cadmium mercury zinc telluride CdHg3Zn2Te6 [Pm, monoclinic], neutral zinc vacancy defect (Vac_Zn) (site 1 of 2), 24-atom supercell, elemental reference states
functional: SCAN
remark: doubtful: it includes the strain energy of another functional's geometry
formation energy: 2.08 eV

yttrium scandium gallium nitride YSc6GaN8 [Pmm2, orthorhombic], neutral scandium vacancy defect (Vac_Sc) (site 3 of 6), 32-atom supercell, elemental reference states
functional: PET-OMat-S (machine-learned potential)
formation energy: 8.45 eV